Simulation summary

1. Sn2InSbSe5 (Cm, monoclinic): rSCAN (remark: doubtful: it includes the strain energy of another functional's geometry) mixing energy relative to Sn2Sb2Se5 and Sn2In2Se5 in the Cm structure 3.028 meV/atom